Simulation summary

ZnBaOS (11-20) (space group P3m1), slab thickness = 8.0 Å
functional: HSE06 hybrid DFT
calculated smallest direct gap: 3.577 eV

Sb2Te5 (space group C2/m), sheet, 3 layers
functional: HSE06+D3(BJ)
calculated smallest direct gap: 0.883 eV

NbK3Se2Te2 (110) (space group Fmm2), slab thickness = 8.1 Å
functional: HISS
calculated smallest direct gap: 2.571 eV

copper aluminum selenide CuAlSe2 (space group P4_2/m), (101) face, slab thickness = 8.3 Å
functional: DFT (PBEsol)
calculated smallest direct gap: 1.844 eV
observed: bulk CuAlSe2 (chalcopyrite, I-42d): band gap 2.67 eV (298 K)

Pb4SnS3Se2 (space group Imm2), (010) surface, 11.9 Å film
functional: HISS+SOC
calculated smallest direct gap: 1.304 eV

wurtzite AlAs (space group P63mc), (11-20) surface, 6.0 Å film
functional: DFT (PBEsol)
calculated smallest direct gap: 1.308 eV
observed: bulk AlAs (F-43m): smallest direct gap 2.9 eV (300 K)

AgBS2 (001) (space group C2/c), slab thickness = 9.2 Å
functional: r2SCAN meta-GGA
calculated smallest direct gap: 2.083 eV

ordered Ga0.5Al0.5N (010) (space group Cm), slab thickness = 4.7 Å
functional: r2SCAN meta-GGA
calculated smallest direct gap: 2.026 eV

B2NP (100) (space group Pmn2_1), slab thickness = 12.9 Å
functional: r2SCAN meta-GGA
calculated smallest direct gap: 1.714 eV

palladium lead fluoride PdPbF6 (space group R-3m), (11-20) face, slab thickness = 11.0 Å
functional: DFT (PBEsol)
calculated smallest direct gap: 1.354 eV

HgCu2SiS2Se2 (110) (space group Fmm2), slab thickness = 5.6 Å
functional: HSE06 hybrid DFT
calculated smallest direct gap: 1.985 eV

KNa2P (space group Pmmn), (100) surface, 19.6 Å film
functional: r²SCAN+rVV10
calculated smallest direct gap: 0.627 eV

calcium niobium nitride Ca2NbN3 (space group C2/c)
functional: HSE06 hybrid DFT
calculated smallest direct gap: 2.596 eV

ordered Hf0.5Zr0.5SSe (space group P2_1/m), nanosheet, 2 ML
functional: HSE06+D3
calculated smallest direct gap: 1.499 eV

potassium lithium palladium chloride KLiPdCl6 (space group P312), (11-20) face, slab thickness = 9.4 Å
functional: HISS
calculated smallest direct gap: 1.037 eV

In4GeS3 (100) (space group Pmmn), slab thickness = 5.5 Å
functional: HSE06 hybrid DFT
calculated smallest direct gap: 1.186 eV

HgIn4P4S (space group R3m), (11-20) surface, 8.3 Å film
functional: N12-SX
calculated smallest direct gap: 2.172 eV

ordered Mg0.25Hg0.75Se0.25Te0.75 (11-20) (space group R3m), slab thickness = 6.8 Å
functional: HISS
calculated smallest direct gap: 1.938 eV

ordered Si0.5Sn0.5 (11-20) (space group P6_3mc), hydrogen-terminated film, 6.3 Å thick
functional: DFT-LDA
calculated smallest direct gap: 2.379 eV

ordered In0.2Ga0.8P0.8Sb0.2 (100) (space group Imm2), slab thickness = 6.0 Å
functional: HSE06 hybrid DFT
calculated smallest direct gap: 1.274 eV

CuYOSe (100) (space group P4/nmm), slab thickness = 7.7 Å
functional: HSE06 hybrid DFT
calculated smallest direct gap: 1.906 eV
observed: bulk CuYOSe (tetragonal, P4/nmm): optical gap 2.58 eV (powder, direct, diffuse reflection)

Ca2NH (11-20) (space group R-3m), slab thickness = 14.1 Å
functional: BEEF-vdW
calculated smallest direct gap: 1.095 eV

zinc bismuth fluoride ZnBi2F8 (space group C2/m), (010) face, slab thickness = 11.0 Å
functional: HISS
remark: doubtful: the cell may not be fully relaxed
calculated smallest direct gap: 6.381 eV

cobalt vanadium oxide CoVO4 (space group C2/m)
functional: HSE06 hybrid DFT
calculated smallest direct gap: 3.463 eV

AgF (space group P63/mmc)
functional: HSE12
calculated smallest direct gap: 2.650 eV
observed: AgF (Fm-3m): smallest direct gap 4.63 eV (single crystal, direct transition at zone centre)

calcium titanium oxide CaTiO3 (space group R-3), (10-11) face, slab thickness = 8.7 Å
functional: HSE06 hybrid DFT
calculated smallest direct gap: 4.936 eV
observed: bulk CaTiO3 (orthorhombic perovskite, Pnma): smallest direct gap 3.5 eV (Gamma-Gamma, approximate)

AcSbOSe2 (space group P4/nmm), nanosheet, 1 layer thick
functional: HSE06+D3(BJ)
calculated smallest direct gap: 0.398 eV

titanium rhodium arsenide TiRhAs, thin film exposing the (110) face, approximately 8 Å thick, indexed in the unit cell of the ordered structure
functional: DFT-LDA
remark: doubtful: the gap is so narrow that the bands may be crossed or inverted
calculated smallest direct gap: 0.129 eV

InAlSe2 (space group P-1), (010) surface, 15.1 Å film
functional: HSE06 hybrid DFT
calculated smallest direct gap: 1.882 eV

Mo3Re2S10 (space group Cm), sheet, 2 layers
functional: BEEF-vdW
remark: doubtful: the gap is so narrow that the bands may be crossed or inverted
calculated smallest direct gap: 0.268 eV

imiterite (HgAg2S2), (010) face, slab thickness = 15.7 Å
functional: r²SCAN+SOC
calculated smallest direct gap: 1.052 eV

cesium gold bromide Cs5AuBr4 (space group I4/mmm), (001) face, slab thickness = 18.0 Å
functional: r2SCAN meta-GGA
calculated smallest direct gap: 3.086 eV